DFT results

* AlTe (R3m): r²SCAN+rVV10 and r²SCAN maximum thickness-shear electromechanical coupling coefficient k² 0.4 %, largest thin-film piezoelectric coefficient e31,f 0.12 C/m2, (e31,f²/ε)_max 0.17 GPa
* YAsO₃ (R3m): r2SCAN maximum thickness-shear electromechanical coupling coefficient k² 9.8 %, largest thin-film piezoelectric coefficient e31,f 0.52 C/m2, (e31,f²/ε)_max 4.1 GPa
* MgGa₂O₄ (R3m): r2SCAN maximum thickness-shear electromechanical coupling coefficient k² 1.0 %, largest thin-film piezoelectric coefficient e31,f 0.38 C/m2, (e31,f²/ε)_max 1.6 GPa
* ordered WSe₀.₅S₁.₅ (P6̄m2): r²SCAN+rVV10 and r²SCAN maximum thickness-shear electromechanical coupling coefficient k² 0.0 %, largest thin-film piezoelectric coefficient e31,f 0.00 C/m2, (e31,f²/ε)_max 0 GPa
* ordered Cd₀.₅Zn₀.₅Te (I4̄2d): r²SCAN+rVV10 and r²SCAN maximum thickness-shear electromechanical coupling coefficient k² 0.1 %, largest thin-film piezoelectric coefficient e31,f 0.04 C/m2, (e31,f²/ε)_max 0 GPa
* Sm₃Au₃Sb₄ (I4̄3d): r²SCAN+rVV10 and r²SCAN maximum thickness-shear electromechanical coupling coefficient k² 3.8 %, largest thin-film piezoelectric coefficient e31,f 0.76 C/m2, (e31,f²/ε)_max 2.2 GPa
* ordered Mg₀.₁₂₅Zn₀.₈₇₅O (Cm): r2SCAN maximum thickness-shear electromechanical coupling coefficient k² 15.9 %, largest thin-film piezoelectric coefficient e31,f 1.34 C/m2, (e31,f²/ε)_max 20.3 GPa
* Zn4Si2O7(OH)2·H2O (Imm2): r2SCAN maximum thickness-shear electromechanical coupling coefficient k² 4.8 %, largest thin-film piezoelectric coefficient e31,f 0.44 C/m2, (e31,f²/ε)_max 3.9 GPa
* CaLaFeWO₆ (P1): r²SCAN+U and HSE06 maximum thickness-shear electromechanical coupling coefficient k² 0.5 %, largest thin-film piezoelectric coefficient e31,f 0.41 C/m2, (e31,f²/ε)_max 0.73 GPa
* Bi₅CuS₈ (C2): r2SCAN maximum thickness-shear electromechanical coupling coefficient k² 4.0 %, largest thin-film piezoelectric coefficient e31,f 1.12 C/m2, (e31,f²/ε)_max 1.6 GPa
* MgSnN2 (Pna21): r2SCAN maximum thickness-shear electromechanical coupling coefficient k² 9.1 %, largest thin-film piezoelectric coefficient e31,f 1.06 C/m2, (e31,f²/ε)_max 11.3 GPa
* CuAuGa₂O₄ (P6̄m2): r2SCAN maximum thickness-shear electromechanical coupling coefficient k² 0.0 %, largest thin-film piezoelectric coefficient e31,f 0.07 C/m2, (e31,f²/ε)_max 0.04 GPa
* ordered Hg₀.₅Cd₀.₅S (I4̄2d): r²SCAN+rVV10 and r²SCAN maximum thickness-shear electromechanical coupling coefficient k² 8.8 %, largest thin-film piezoelectric coefficient e31,f 0.62 C/m2, (e31,f²/ε)_max 2.9 GPa
* NiSc₂TiO₆ (R3): r²SCAN+U and HSE06 maximum thickness-shear electromechanical coupling coefficient k² 1.3 %, largest thin-film piezoelectric coefficient e31,f 0.28 C/m2, (e31,f²/ε)_max 0.46 GPa
* ZnFeSnF₆ (C2): r²SCAN+U and HSE06 maximum thickness-shear electromechanical coupling coefficient k² 12.4 %, largest thin-film piezoelectric coefficient e31,f 0.46 C/m2, (e31,f²/ε)_max 1.2 GPa
* CoGaCr₄S₈ (F4̄3m): r²SCAN and PBEsol+U maximum thickness-shear electromechanical coupling coefficient k² 0.6 %, largest thin-film piezoelectric coefficient e31,f 0.21 C/m2, (e31,f²/ε)_max 0.34 GPa
* Sr₆AlMo₃O₁₄ (C2): r²SCAN+U and HSE06 maximum thickness-shear electromechanical coupling coefficient k² 0.1 %, largest thin-film piezoelectric coefficient e31,f 0.24 C/m2, (e31,f²/ε)_max 0.26 GPa
* SrCa2WO6 (R3): r2SCAN maximum thickness-shear electromechanical coupling coefficient k² 5.3 %, largest thin-film piezoelectric coefficient e31,f 0.41 C/m2, (e31,f²/ε)_max 1.3 GPa
* PN₂H (P2₁2₁2₁): r2SCAN maximum thickness-shear electromechanical coupling coefficient k² 1.2 %, largest thin-film piezoelectric coefficient e31,f 0.42 C/m2, (e31,f²/ε)_max 2.7 GPa
* SrAl2SiO3N2 (P212121): r2SCAN maximum thickness-shear electromechanical coupling coefficient k² 1.0 %, largest thin-film piezoelectric coefficient e31,f 0.26 C/m2, (e31,f²/ε)_max 0.8 GPa
* BaMnIrO₆ (P312): r²SCAN+U and HSE06 maximum thickness-shear electromechanical coupling coefficient k² 0.2 %, largest thin-film piezoelectric coefficient e31,f 0.22 C/m2, (e31,f²/ε)_max 0.31 GPa
* ferroelectric LiNbO₃ (R3c): r2SCAN maximum thickness-shear electromechanical coupling coefficient k² 51.9 %, largest thin-film piezoelectric coefficient e31,f 4.57 C/m2, (e31,f²/ε)_max 48.3 GPa
* BaSnTeO₆ (P312): r2SCAN maximum thickness-shear electromechanical coupling coefficient k² 0.7 %, largest thin-film piezoelectric coefficient e31,f 0.26 C/m2, (e31,f²/ε)_max 0.77 GPa
* SbO(AsO₄) (P2₁2₁2₁): r2SCAN maximum thickness-shear electromechanical coupling coefficient k² 0.2 %, largest thin-film piezoelectric coefficient e31,f 0.10 C/m2, (e31,f²/ε)_max 0.1 GPa
* KSmGeSe4 (P21): r²SCAN+rVV10 and r²SCAN maximum thickness-shear electromechanical coupling coefficient k² 0.9 %, largest thin-film piezoelectric coefficient e31,f 0.14 C/m2, (e31,f²/ε)_max 0.23 GPa
* MgScAlO₄ (R3m): r2SCAN maximum thickness-shear electromechanical coupling coefficient k² 3.5 %, largest thin-film piezoelectric coefficient e31,f 0.62 C/m2, (e31,f²/ε)_max 3.8 GPa
* SrLaTa2O3N3 (P1): r2SCAN maximum thickness-shear electromechanical coupling coefficient k² 14.7 %, largest thin-film piezoelectric coefficient e31,f 4.17 C/m2, (e31,f²/ε)_max 12.3 GPa
* NiW₃(PO₄)₆ (P1): r²SCAN+U and HSE06 maximum thickness-shear electromechanical coupling coefficient k² 1.5 %, largest thin-film piezoelectric coefficient e31,f 0.35 C/m2, (e31,f²/ε)_max 1.2 GPa
* Bi₂O₂(SO₃) (P1): r2SCAN maximum thickness-shear electromechanical coupling coefficient k² 25.7 %, largest thin-film piezoelectric coefficient e31,f 1.67 C/m2, (e31,f²/ε)_max 8.8 GPa
* Lu₂(CN₂)₃ (R32): r2SCAN maximum thickness-shear electromechanical coupling coefficient k² 0.2 %, largest thin-film piezoelectric coefficient e31,f 0.08 C/m2, (e31,f²/ε)_max 0.15 GPa
* AgMg₂InS₄ (Cm): r2SCAN maximum thickness-shear electromechanical coupling coefficient k² 8.6 %, largest thin-film piezoelectric coefficient e31,f 0.51 C/m2, (e31,f²/ε)_max 3.0 GPa
* C₄H₄Li₂O₆ (C222₁): r²SCAN+rVV10 and r²SCAN maximum thickness-shear electromechanical coupling coefficient k² 0.4 %, largest thin-film piezoelectric coefficient e31,f 0.09 C/m2, (e31,f²/ε)_max 0.21 GPa